Calculated properties

When filled skutterudite Pt₄BaGe₁₂ (r2SCAN-optimized geometry) is calculated with r2SCAN + spin-orbit coupling + Boltzmann transport with a constant mean free path (remark: the same calculation in r2SCAN missed its lab check), the apparent charge-carrier density from the modulus of the mean Hall constant at 295 K is 1.48 ×10²² cm⁻³ and the Hall mobility μH at 295 K per nanometer of mean free path is 1.94 cm²/(V s).